We ran r2SCAN+rVV10 on CdBeTe2 in P-42c, No. 112 and found that its magnetization M is 0.00 Bohr magnetons per atom.
We ran r2SCAN+rVV10 on InAlP2 in F-43m and found that its magnetization M is 0.00 Bohr magnetons per atom.
When ScTiO3 in R-3, No. 148 is calculated with r2SCAN+U, the magnetization M is 0.00 Bohr magnetons per atom.
When MgHfZr2N4 in I4/mmm, No. 139 is calculated with DFT (r2SCAN), the magnetization M is 0.00 Bohr magnetons per atom.